HgCd$_{2}$Te$_{3}$ [#9] / r2SCAN meta-GGA / unit-cell edge length a 8.036 angstrom / cell parameter along the b axis 13.93 angstrom / c-axis lattice parameter 8.036 angstrom
Y4InGaO [Pm] / r2SCAN meta-GGA / cell volume per atom 25.5 A^3/atom